{"formula": "SH substituting for Se in freestanding monolayer 2H-WSe2", "xc": "r2SCAN+rVV10", "remark": "a lower bound, as the guest's own compounds aren't counted; not checked against measurements", "formation energy when neutral (W-rich, with S from α-S and H from H2 gas) [eV]": 0.16, "formation energy when neutral (Se-rich, with S from α-S and H from H2 gas) [eV]": 0.97}